Simulation summary

Compound, Space group, Case, Functional, Remark, Result, measured
nickelskutterudite (NiAs₃), -, -, SevenNet-l3i5 (machine-learned potential), -, shear modulus (VRH average) 34.31 GPa; E_Hill 92.08 GPa; C11 164.1 GPa; C12 63.69 GPa; C44 26.48 GPa; Hill-averaged Poisson ratio 0.342, -
rhombohedral ordered Li₃Cd₀.₅Zn₀.₅, R3̄m, -1.2% biaxial strain in the (0001) plane, PBEsol, -, cell parameter a 4.503 angstrom; unit-cell parameter c 22.50 angstrom; calculated density 2.767 g/cm3; nearest-neighbor distance averaged over all atoms 2.736 angstrom; shortest center-to-vertex distance in the Li coordination polyhedron 2.723 angstrom; longest Li–neighbour distance in the first coordination sphere 3.230 angstrom, -
perovskite VSrO₃, -, -, PW91, -, net magnetic moment μ 0.00 μB/atom, -
triclinic Pt₈MoHf, P1̄, -1.2% uniaxial strain along [001], PBEsol, -, D(E) averaged from about 0.2 eV below to about 0.2 eV above EF 1.024 states/eV per atom; elastic strain energy 2.081 meV atom⁻¹; longitudinal stress in uniaxial tension (+) or compression (−) -3.660 GPa, -
rhombohedral ZnGeTi₂O₆, R3, -, PBE, without LO-TO splitting, maximum zone-center phonon frequency (no LO-TO splitting) 647 cm^-1, -
orthorhombic ordered In₀.₂₅Ga₀.₅Al₀.₂₅P, Amm2, -1% biaxial strain in the (100) plane, GW (G0W0@PBE), -, calculated band gap 1.94 eV, -
orthorhombic WSiO₄, Pnc2, -, PBE, -, D(E) averaged from about 0.4 eV below to about 0.4 eV above EF 0.367 states/eV per atom, -
W3Ti4MoSi8, Pm, +0.8% biaxial strain in the (010) plane, r²SCAN, -, "D(E) averaged from about 0.4 eV below to about 0.4 eV above EF 0.595 states/eV per atom; elastic strain energy 1.638 meV atom⁻¹; average in-plane normal stress (+ tensile, − compressive) 2.155 GPa", -
orthorhombic ordered Sn₀.₅Ge₀.₂₅Si₀.₂₅, Pmm2, +0.5% uniaxial strain along [001], PBE, doubtful, D(E) averaged from about 0.2 eV below to about 0.2 eV above EF 0.080 states/eV per atom, -
TiTaC2, R-3m, +2% uniaxial strain along [0001], WC, -, D(E) averaged from about 0.2 eV below to about 0.2 eV above EF 0.301 states/eV per atom; mean carrier speed at the Fermi energy 6.773 10⁵ m/s, -
orthorhombic CS₂ (carbon disulfide), Ima2, -, PBEsol, -, calculated density 2.216 g/cm3; nearest-neighbor distance averaged over all atoms 1.833 angstrom; cell parameter a 10.09 angstrom; lattice parameter b 8.917 angstrom; unit-cell parameter c 5.072 angstrom; average S-site bond length (2 nearest neighbors) 1.845 angstrom, CS2 (phase not stated): density 1.5539 g/cm³ (157.5 K)
cubic NiCu₃, Pm3̄m, -, PET-OMat-S (machine-learned potential), -, polycrystalline longitudinal sound velocity 5.110 km/s; isotropic aggregate VS 2.550 km/s; elastic-constant Debye temperature TD 377.6 K, -